r²SCAN+rVV10 with HSE06 band edges predicts that P-3m1 La2O3(0001) on C2/m As2Te3(100) has a valence offset (film less substrate) of -1.49 eV and a conduction offset (film less substrate) of 3.12 eV. HSE06 with spin–orbit coupling gives a Ge/GaAs$_{0.375}$P$_{0.375}$Sb$_{0.25}$ heterostructure, pseudomorphic on GaAs(110) a hole barrier from the first layer into the second of 0.378 eV, a calculated first layer's gap of 0.711 eV and a calculated second layer's gap of 1.33 eV. r²SCAN+rVV10 with HSE06 band edges predicts that Immm CsO(010) on C2/c Bi2Se3O10(11-1) has a valence offset (film less substrate) of 3.08 eV and a conduction offset (film less substrate) of 1.62 eV. r²SCAN+rVV10 predicts that Pmmn Ag$_3$Sn(021)/C2/m NbAs$_2$(001) has a shortest distance across of 2.62 Å and a contact potential of 0.367 eV.